Calculated properties

When Y2MnCuC (P4/mmm) is calculated with r²SCAN, the product of resistivity and electron mean free path along the least favourable axis is 25.2 ×10⁻¹⁶ Ω m².
When VWB2 (Amm2) is calculated with r²SCAN, the product of resistivity and electron mean free path along the least favourable axis is 11.5 ×10⁻¹⁶ Ω m².
When La3Sn4 (Cmcm) is calculated with r²SCAN, the product of resistivity and electron mean free path along the least favourable axis is 60.0 ×10⁻¹⁶ Ω m².
When Y3CuGe3 (C2/m) is calculated with r²SCAN, the product of resistivity and electron mean free path along the least favourable axis is 64.8 ×10⁻¹⁶ Ω m².
We ran r²SCAN on La2Ce3YN6 (C2/m) and found that its product of resistivity and electron mean free path along the least favourable axis is 41.6 ×10⁻¹⁶ Ω m².
When Nb9Ni4Si (I4/mcm) is calculated with r²SCAN, the product of resistivity and electron mean free path along the least favourable axis is 27.5 ×10⁻¹⁶ Ω m².
We ran r²SCAN on YbCu2 (P63/mmc) and found that its product of resistivity and electron mean free path along the least favourable axis is 27.6 ×10⁻¹⁶ Ω m².
We ran r²SCAN on YPd4In8 (I4/mmm) and found that its product of resistivity and electron mean free path along the least favourable axis is 19.7 ×10⁻¹⁶ Ω m².
We ran r²SCAN on Zr2TaPd (P4/mmm) and found that its product of resistivity and electron mean free path along the least favourable axis is 13.6 ×10⁻¹⁶ Ω m².
We ran r²SCAN on La2Mn3FeSi4 (P-4m2) and found that its product of resistivity and electron mean free path along the least favourable axis is 61.7 ×10⁻¹⁶ Ω m² and its charge-current spin polarization P_j is -12 %.
When TaNb2W3 (P4/mmm) is calculated with r²SCAN, the product of resistivity and electron mean free path along the least favourable axis is 9.67 ×10⁻¹⁶ Ω m².
When Ba3Ag4Sn2 (C2/m) is calculated with r²SCAN, the product of resistivity and electron mean free path along the least favourable axis is 190 ×10⁻¹⁶ Ω m².
We ran r²SCAN on Nb3Ge2 (P4/mbm) and found that its product of resistivity and electron mean free path along the least favourable axis is 24.5 ×10⁻¹⁶ Ω m².
When Sc2Ti4In3C3 (C2/c) is calculated with r²SCAN, the product of resistivity and electron mean free path along the least favourable axis is 94.9 ×10⁻¹⁶ Ω m².
We ran r²SCAN+U on Ag3PuF8 (C2/m) and found that its product of resistivity and electron mean free path along the least favourable axis is 383 ×10⁻¹⁶ Ω m² and its charge-current spin polarization P_j is 100 %.
When Ni3AuGe6 (R-3m) is calculated with r²SCAN, the product of resistivity and electron mean free path along the least favourable axis is 27.9 ×10⁻¹⁶ Ω m².
We ran r²SCAN on ordered Hf0.25Zr0.75Cu (Cm) and found that its product of resistivity and electron mean free path along the least favourable axis is 24.1 ×10⁻¹⁶ Ω m².
When CaGaAs (Cmcm) is calculated with r²SCAN, the product of resistivity and electron mean free path along the least favourable axis is 428 ×10⁻¹⁶ Ω m².
We ran r²SCAN+rVV10 on BaZrAs2 (R3m) and found that its product of resistivity and electron mean free path along the least favourable axis is 129 ×10⁻¹⁶ Ω m².
When UCoB4 (Pbam) is calculated with r²SCAN, the product of resistivity and electron mean free path along the least favourable axis is 100 ×10⁻¹⁶ Ω m².
When Nb2Mo4Ge3C3 (C2/c) is calculated with r²SCAN, the product of resistivity and electron mean free path along the least favourable axis is 22.9 ×10⁻¹⁶ Ω m².
When LaRhCuP2 (I-4m2) is calculated with r²SCAN, the product of resistivity and electron mean free path along the least favourable axis is 21.0 ×10⁻¹⁶ Ω m².
When TiNi4Ir (C2/m) is calculated with r²SCAN, the product of resistivity and electron mean free path along the least favourable axis is 14.6 ×10⁻¹⁶ Ω m² and the charge-current spin polarization P_j is 28 %.
We ran r²SCAN on La3Rh4Ga4 (C2/m) and found that its product of resistivity and electron mean free path along the least favourable axis is 32.5 ×10⁻¹⁶ Ω m².